SrCa4O5 [C2/m, No. 12], -0.8% biaxial strain parallel to (001)
functional: DFT (r2SCAN)
remark: without LO-TO splitting
highest Γ-point phonon frequency: 480 cm^-1

Sc2Hf2O7 [C2/m, No. 12]
functional: hybrid DFT (HSE06)
density: 5.800 g/cm³
nearest-neighbor distance averaged over all atoms: 1.975 Å
length of lattice vector a: 6.634 Å
length of lattice vector b: 8.994 Å
unit-cell parameter c: 5.457 Å
angle between the a and c axes of the conventional cell: 100.6 degrees

Hf2TiVN [P4/mmm, No. 123], in the Hf2TiTaN lattice
functional: DFT-PBEsol
(ρλ)_ab: 11.22 10⁻¹⁶ Ω m²
ρλ along the c-axis: 11.25 10⁻¹⁶ Ω m²

Nb2Ni4Al3Ge3 [I4/mmm, No. 139], P = 20 GPa
functional: DFT-PBEsol
electronic density of states near the Fermi level (within about 0.4 eV): 0.333 states/eV per atom

VAuAl [P6_3/mmc, No. 194]
functional: SevenNet-l3i5 (machine-learned potential)
remark: not the ground state
shear modulus (VRH average): 48.28 GPa
E_VRH: 131.4 GPa
elastic stiffness constant C11: 235.2 GPa
elastic stiffness constant C12: 161.3 GPa
elastic stiffness constant C13: 97.06 GPa
elastic stiffness constant C33: 237.7 GPa

Mn2OSe [I-42d, No. 122]
functional: hybrid DFT (HSE06)
remark: not the ground state
CBM effective mass: 0.15 m_e

Pd9Mg2Zn [P-3m1, No. 164]
functional: r2SCAN-L
enthalpy of formation: -0.4 eV per atom

Na2Pd3O4 [Immm, No. 71]
functional: DFT (r2SCAN)
calculated band gap: 0.6 eV

HfZr2TiO8 [Pm], +3% biaxial strain in the (001) plane
functional: DSH
calculated minimum direct band gap: 7.332 eV

Ca2BiSb2 [Immm], +2.4% biaxial strain in the (100) plane, other dimensions held
functional: hybrid DFT (HSE06)
electronic density of states near the Fermi level (within about 0.2 eV): 0.375 states/eV per atom
E(ε) − E(0): 10.41 meV atom⁻¹
average in-plane stress (tensile positive): 2.117 GPa

RaMgSbH [P3m1, No. 156]
functional: PET-MAD-S 1.6 (machine-learned potential)
enthalpy of formation: -0.8 eV per atom

Nb4V2Cu3Au [Amm2, No. 38]
functional: DFT-PBEsol
remark: doubtful: it relaxed to a cell whose proportions differ from the given one's by over 8%
polycrystalline shear wave velocity: 2.437 km/s
Θ_D (elastic): 332.4 K

Na2TlInBr4 [P2/m, No. 10], [100] axis strained by +3%, remaining dimensions unchanged
functional: DFT (LDA)
E(ε) − E(0): 2.678 meV atom⁻¹
uniaxial normal stress (compression negative): 0.967 GPa

TiSiC2 [P3m1, No. 156], P = 6 GPa
functional: DFT (r2SCAN)
atomic volume: 11 Å³/atom

D022 titanium trialuminide
functional: DFT-PBEsol
remark: without LO-TO splitting
highest Γ-point phonon frequency: 350 cm^-1

BeLiVO4 [I-4, No. 82], +2.25% biaxial strain parallel to (100)
functional: DD-RSH-CAM
calculated minimum direct band gap: 7.508 eV